Calculated properties

Formula, Space group, Case, Theory, Remark, Maximum zone-center phonon frequency (no LO-TO splitting) [cm^-1]
RbAgH2Cl4, I222, on the lattice of RbAgH2Br4, r2SCAN, without LO-TO splitting, 842